| formula | symmetry | functional | remark | energy of mixing from Li2PbGeS4 and Na2PbGeS4 in the I-42m structure [meV/atom] |
|---|---|---|---|---|
| NaLiPbGeS4 | I-4 | r²SCAN | doubtful: the cell and its end members may not have kept one structure | -0.666 |